## Cu2AuO4 [C2/c], (13-1) surface
r2SCAN+U+rVV10 results
surface energy: 1.44 J/m²

## (01-15) Cd1 In1 Sb1 Te1 surface [#160]
r2SCAN+rVV10 results
remark: may be polar
surface energy: 0.60 J/m²

## (100) O8 Sn3 Zr1 surface [#113]
r2SCAN meta-GGA results
surface energy: 1.40 J/m²

## (0001) B8 Ba23 O24 P8 Pb1 surface [#156]
r2SCAN meta-GGA results
remark: may be polar
surface energy: 0.66 J/m²

## (10-11) Hf9 Li1 Mg2 N12 surface [#164]
r2SCAN meta-GGA results
surface energy: 1.64 J/m²

## (01-11) Ag17 Ca2 surface [#166]
r2SCAN meta-GGA results
surface energy: 0.88 J/m²

## (114) N8 O2 Ti9 surface [#2]
r2SCAN meta-GGA results
surface energy: 1.40 J/m²

## La5Al3Ti3O18 [P3], (01-11) surface
r2SCAN meta-GGA results
surface energy: 1.31 J/m²

## TiCoSi [Pnma], (100) surface
r2SCAN meta-GGA results
surface energy: 2.60 J/m²

## (011) B1 O1 Ti3 surface [#62]
r2SCAN meta-GGA results
surface energy: 2.51 J/m²

## (100) B1 Pd3 surface [#63]
r2SCAN meta-GGA results
surface energy: 1.30 J/m²

## (0001) Cu3 Mg2 Pt1 surface [#166]
r2SCAN meta-GGA results
surface energy: 1.56 J/m²

## Ta5Zn [Cmmm], (310) surface
r2SCAN meta-GGA results
surface energy: 2.60 J/m²

## Bi2Sn4SiO13 [C2/c], (20-1) surface
r2SCAN+rVV10 results
surface energy: 1.19 J/m²

## Fe2O(NO3)4 [C2], (110) surface
r2SCAN+U+rVV10 results
surface energy: 0.25 J/m²

## (100) orthorhombic LaGaO3 surface
r2SCAN meta-GGA results
surface energy: 1.31 J/m²

## (110) Ag4 In1 Mg14 Sb1 Te20 surface [#82]
r2SCAN+rVV10 results
remark: may be polar
surface energy: 0.52 J/m²

## (0001) Ag6 Al2 Mg1 surface [#164]
r2SCAN meta-GGA results
surface energy: 0.93 J/m²

## Sc3CoGa2 [P4/mmm], (001) surface
r2SCAN meta-GGA results
surface energy: 1.57 J/m²

## (201) Fe4 P2 Zr1 surface [#136]
r2SCAN meta-GGA results
surface energy: 1.89 J/m²

## (0001) Bi2 C4 Ta3 Zr2 surface [#164]
GGA-PBEsol results
surface energy: 0.10 J/m²

## (114) Hf2 Sb1 surface [#139]
r2SCAN meta-GGA results
surface energy: 1.27 J/m²

## (001) Ag3 In1 K2 surface [#51]
r2SCAN meta-GGA results
surface energy: 0.48 J/m²

## (010) Ge1 Pt1 Te1 surface [#29]
r2SCAN+rVV10 results
surface energy: 0.80 J/m²